DFT results

r2SCAN+rVV10 and r2SCAN run on Ag3Se4Ta (P-43m) finished: elastic tensor component C11 = 48.7 GPa, elastic tensor component C12 = 11.1 GPa, elastic tensor component C44 = 5.7 GPa
DFT (r2SCAN) run on BeP2Si (I-42d) finished: elastic tensor component C11 = 175 GPa, elastic tensor component C12 = 59.9 GPa, elastic tensor component C13 = 62.2 GPa, elastic tensor component C33 = 180 GPa, elastic tensor component C44 = 92.6 GPa, elastic tensor component C66 = 91.2 GPa